Calculated properties

compound; symmetry; functional; remark; E_form [eV per atom]
ZnPo; F-43m; r2SCAN+SOC; -; -0.21
tetragonal TiNbS; #129; LDA; doubtful: it includes the strain energy of another functional's geometry; -1.10
monoclinic Mn2Fe5Ni3; #10; r2SCAN; doubtful: it includes the strain energy of another functional's geometry; 0.16
triclinic ordered Zr0.5Ti0.5S3; #2; SevenNet-0 (machine-learned potential); doubtful: it includes the strain energy of another functional's geometry; -1.07